DFT results

amorphous (In$_{2}$O$_{3}$)$_{0.235}$(ZnO)$_{0.444}$(SnO$_{2}$)$_{0.321}$ by r2SCAN with HSE06's shift (remark: a learned potential made the glass) -> RI at 633 nm 2.122
amorphous As15Te85 by a learned potential -> ρ 5.740 g/cc, number density of atoms 28.88 atoms/nm³, average coordination number 2.587
amorphous 42.6Al$_{2}$O$_{3}$·45TiO$_{2}$·12.4La$_{2}$O$_{3}$ by r2SCAN with HSE06's shift (remark: a learned potential made the glass) -> calculated E$_{Tauc}$ 4.41 eV, RI at 633 nm 1.939
amorphous Si$_{0.76}$Zr$_{0.15}$B$_{0.09}$O$_{1.146}$N$_{0.539}$ by r2SCAN with HSE06's shift (remark: a learned potential made the glass) -> calculated E$_{Tauc}$ 4.30 eV, RI at 633 nm 1.789
amorphous 67.4HfO$_{2}$·16.3Y$_{2}$O$_{3}$·16.3ZrO$_{2}$ by r2SCAN+rVV10 (remark: a learned potential made the glass) -> ρ 7.747 g/cc, Young's modulus (Y) 136 GPa, average coordination number of the cations 6.48, average bond length 2.172 Å, formation energy -3.77 eV per atom
amorphous 85.2Ta$_{2}$O$_{5}$·14.8GeO$_{2}$ by r2SCAN meta-GGA (remark: a learned potential made the glass) -> dielectric constant κ (static) 18.4
amorphous HfO$_{0.938}$N$_{0.708}$ by r2SCAN with HSE06's shift (remark: a learned potential made the glass) -> calculated E$_{Tauc}$ 3.36 eV, RI at 633 nm 2.417
amorphous Si$_{36}$C$_{16}$N$_{22}$H$_{26}$ (at.%, 2.189 g/cm3) by r2SCAN meta-GGA (remark: a learned potential made the glass) -> dielectric constant κ (static) 6.49
amorphous Sb$_{8}$Te$_{75}$Se$_{17}$ by r2SCAN with HSE06's shift (remark: a learned potential made the glass; this method failed a lab check: Tauc gap, between like materials) -> calculated E$_{Tauc}$ 0.612 eV
amorphous 67SnO$_{2}$·19ZnO·14GeO$_{2}$ by r2SCAN meta-GGA (remark: a learned potential made the glass) -> dielectric constant κ (static) 14.6
amorphous Si49Te51 by r2SCAN with HSE06's shift (remark: a learned potential made the glass; this method failed a lab check: Tauc gap, between like materials) -> calculated E$_{Tauc}$ 1.11 eV
amorphous Zn57In43 oxide by r2SCAN+rVV10 (remark: a learned potential made the glass) -> ρ 6.249 g/cc, Young's modulus (Y) 102 GPa, average coordination number of the cations 4.72, average bond length 2.070 Å, formation energy -1.64 eV per atom
amorphous Si$_{52}$C$_{48}$ (2.292 g/cm3) by r2SCAN with HSE06's shift (remark: a learned potential made the glass; this method failed a lab check: refractive index) -> RI at 633 nm 2.907
amorphous Sb23Se49S28 by r2SCAN+rVV10 (remark: a learned potential made the glass) -> ρ 4.346 g/cc, Young's modulus (Y) 16.8 GPa, average bond length 2.483 Å, formation energy -0.0450 eV per atom
amorphous Hf63Si30Mg7 oxide by r2SCAN meta-GGA (remark: a learned potential made the glass) -> dielectric constant κ (static) 12.1
amorphous 10HfO$_{2}$·90TeO$_{2}$ by r2SCAN meta-GGA (remark: a learned potential made the glass) -> dielectric constant κ (static) 20.6
amorphous Sn58In24Ga18 oxide by r2SCAN meta-GGA (remark: a learned potential made the glass) -> dielectric constant κ (static) 14.1
amorphous 49SnO$_{2}$·30SiO$_{2}$·21ZnO by r2SCAN+rVV10 (remark: a learned potential made the glass) -> ρ 5.081 g/cc, Young's modulus (Y) 98.6 GPa, average coordination number of the cations 4.93, average bond length 1.939 Å, formation energy -2.08 eV per atom
amorphous Si$_{0.67}$Al$_{0.33}$O$_{0.956}$N$_{0.586}$ by r2SCAN with HSE06's shift (remark: a learned potential made the glass) -> calculated E$_{Tauc}$ 5.36 eV, RI at 633 nm 1.739
amorphous Zn80Sn12In8 oxide by r2SCAN with HSE06's shift (remark: a learned potential made the glass) -> RI at 633 nm 2.104
amorphous Ge17As8Se75 by r2SCAN meta-GGA (remark: a learned potential made the glass) -> dielectric constant κ (static) 8.40
amorphous Ge$_{36}$Se$_{64}$ by r2SCAN with HSE06's shift (remark: a learned potential made the glass) -> RI at 1550 nm 2.561
amorphous Si$_{0.58}$Mg$_{0.42}$O$_{0.774}$N$_{0.538}$ by r2SCAN+rVV10 (remark: a learned potential made the glass) -> ρ 2.889 g/cc, Young's modulus (Y) 145 GPa, average coordination number of the cations 4.28, average bond length 1.866 Å, formation energy -2.17 eV per atom
amorphous 63.9SiO$_{2}$·31.4BaO·4.7B$_{2}$O$_{3}$ by r2SCAN with HSE06's shift (remark: a learned potential made the glass) -> calculated E$_{Tauc}$ 6.08 eV, RI at 633 nm 1.617